Simulation summary

compound; symmetry; case; functional; remark; result; experiment
NbCoSi; P4/nmm; -; TPSS; -; enthalpy of formation -0.74 eV per atom; -
tetragonal Rb₂SeCl₄IBr; I4mm, no. 107; -; SCAN+rVV10; -; calculated smallest valence-to-conduction band gap at the same k-point 2.234 eV; -
MgZn2SSe2; Cm; -; PBEsol; -; calculated bandgap 1.76 eV; -
orthorhombic Zn₂SrO₃; Immm, no. 71; -; PBEsol; -; B_0 130 GPa; -
trigonal ZnHg₂; P3̄m1, no. 164; -; mTASK; -; density of electronic states g(E) within roughly 0.2 eV on either side of the Fermi level 0.271 states/eV per atom; -
orthorhombic HfSrO₃; Cmcm, no. 63; -; r²SCAN+D3(BJ)-ATM; -; ε(0) 22.6; HfSrO3 (Pnma): static permittivity = 31 (ceramic, at 1 MHz)
In5PBi2Sb2; C2/m; -; PBEsol; -; enthalpy of formation 0.01 eV per atom; -
R-phase FeBiO₃; -; -; MS-B86bl; -; net magnetic moment μ 0.00 μB/atom; FeBiO3 (perovskite): saturation moment per atom = 0.01 μB (in a saturating field, 5 K, weak ferromagnetism of canted antiferromagnet, epitaxial film, SQUID magnetometry)
orthorhombic ZnGeN2; Pna21; -; PBEsol; -; calculated bandgap 1.81 eV; band gap = 3.3 eV (approximate value)
orthorhombic Mn₂Fr₂BrCl₅; Amm2, no. 38; -; MVS; not the ground state; largest single-site spin moment (m_max) 4.544 μB; -
orthorhombic Bi₃Zn₄Ba₂P; C222, no. 21; (001)-plane biaxial strain: +3%, cell clamped out of plane; r²SCAN+SOC; -; average in-plane stress (tensile positive) 2.784 GPa; -
tetragonal Ag₂MgCa₃; P4/mmm, no. 123; -; r2SCAN; -; "a-axis lattice constant 3.671 Å; c lattice constant 12.08 Å; theoretical density 3.676 g/cm^3; mean nearest-neighbour distance 3.230 Å"; -
YPdP; P63/mmc; +2% biaxial strain in the (0001) plane; r²SCAN+rVV10; -; "strain energy per atom 11.18 meV/atom; average in-plane stress (tensile positive) 4.964 GPa"; -
monoclinic P₂S₃; P2₁/c, no. 14; -; r²SCAN+D3(BJ)-ATM; -; enthalpy of formation -0.25 eV per atom; P2S3 (phase not stated): formation enthalpy = -19.2 kcal/mol (298 K)
Ti3Bi2; R-3m; -; r2SCAN; -; enthalpy of formation -0.23 eV per atom; -
monoclinic AlSc₂Cu₃O₆; C2/m, no. 12; -; r2SCAN; doubtful; harmonic mean of the directional hole effective masses 2.852 m_0; -
cubic CoFeTiSi; F4̄3m, no. 216; (001)-plane biaxial strain: +1.5%, cell clamped out of plane; PBEsol; without LO-TO splitting; highest Γ-point phonon frequency 327 cm-1; -
rhombohedral AlKS₂; R3̄m, no. 166; -; r2SCAN; -; "minimum optical phonon frequency ω_min at the Γ point (imaginary modes negative) 119.6 cm-1; κ_l,avg (300 K) 4.820 W/mK; κ_L perpendicular to c at 300 K 5.408 W/mK; c-axis κ_lat at 300 K 3.642 W/mK; directionally averaged lattice thermal conductivity at 300 K without isotope scattering 4.852 W/mK"; -
orthorhombic Li₂Na₂K₄Te₃Se; Fmm2, no. 42; -; optB88-vdW; -; calculated bandgap 2.22 eV; -
Sc2NS; R-3m; -; r2SCAN; -; calculated bandgap 0.00 eV; -
hexagonal Sc₄B₂SbTe; P6̄m2, no. 187; -; SevenNet-0 (machine-learned potential); -; minimum optical phonon frequency ω_min at the Γ point (imaginary modes negative) 54.42 cm-1; -
LuSbS4; C2/c; -; BEEF-vdW; doubtful: it includes the strain energy of another functional's geometry; enthalpy of formation -0.82 eV per atom; -
cubic VGe; P2₁3, no. 198; -; HSE06; -; volume 14.0 Å^3/atom; -
tetragonal TiGeO₄; I4₁/a, no. 88; -; HSE06; -; volume 9.4 Å^3/atom; -